[HSE06 ΔSCF on r²SCAN+rVV10 geometries] amorphous InGaZnO4 with 6.9 OH per nm², surface Zn atom (bonded to 3 O, and to F of the adsorbate; 1.4 Å below the adsorbate-free surface's top heavy atom) beside reacted NF3 (split into FNO (with O from the slab, with no bond to the surface), F (on Ga and Zn) and F (on Ga)), coverage 0.86 per nm² (remark: its lab check passed, but had no case like this; one small patch, and a learned potential made the glass; the surface is metastable, as it has a lower form; its calibration, in a metal, may not carry over; other products may be lower): Zn 2p3/2 binding energy (referenced to the vacuum level of the adsorbate-free surface, calibrated to one measured line) = 1026.78 eV